According to DFT (PBEsol), ordered Si2.5Ge1.5C [Cm, monoclinic] has an enthalpy of formation of 0.2 eV/atom. According to PET-OMat-S (machine-learned potential), MoNbSiV [Ama2, orthorhombic] has an enthalpy of formation of -0.4 eV/atom. At the PET-MAD-S 1.6 (machine-learned potential) level, Y2InN [Cmcm] shows an enthalpy of formation of -1.3 eV/atom. According to DFT (PBEsol), Cr5Mo4 [I4/mmm, tetragonal] has an enthalpy of formation of 0.1 eV/atom. At the PBEsol+SOC level, ordered Sn0.5Ge0.5 [C2/m, monoclinic] (remark: doubtful: it includes the strain energy of another functional's geometry) shows an enthalpy of formation of 0.1 eV/atom. According to AM05, CuInSn2 [P4/mmm] has an enthalpy of formation of 0.1 eV/atom. According to r2SCAN+D3(BJ)+SOC, Nb3S10V [Pm, monoclinic] has an enthalpy of formation of -0.8 eV/atom. At the hybrid DFT (HSE06) level, Zn3SiGe2P6 [C2] shows an enthalpy of formation of -0.3 eV/atom. At the PET-OMat-S (machine-learned potential) level, K2VBr6 [Fm-3m] shows an enthalpy of formation of -1.4 eV/atom. According to DFT (r2SCAN), CoFe3Mn [Cmmm, orthorhombic] (remark: doubtful) has an enthalpy of formation of 0.0 eV/atom. According to hybrid DFT (HSE06), Fe5Co3Pd2 [P4/mmm] (remark: doubtful: it includes the strain energy of another functional's geometry) has an enthalpy of formation of -0.3 eV/atom. According to DFT (PBEsol), CaMg3La2Pt4 [C222] has an enthalpy of formation of -0.8 eV/atom.